Simulation summary

rev-vdW-DF2//r²SCAN+rVV10 gives the reaction [CO2]H* + RuO4 → [CO2]ORuO2(OH)* at a full inhibitor layer of HCOOH (bound by HCOOH + OH* → CHO2* + H2O; 1.4 per nm²) on methylated amorphous SiO2 (a model of SiOCH), with 2.8 Si-CH3 and 1.4 OH per nm² (1.45 nm² cell) (remark: not checked against measurements; one patch of a glass that a learned potential made; the slab may have a lower form) a transition-state energy (relative to the separated reactants) of 0.37 eV, an activation barrier (from the adsorbed state) of 0.76 eV and a reaction energy (from the separated reactants to the adsorbed products) of -1.52 eV.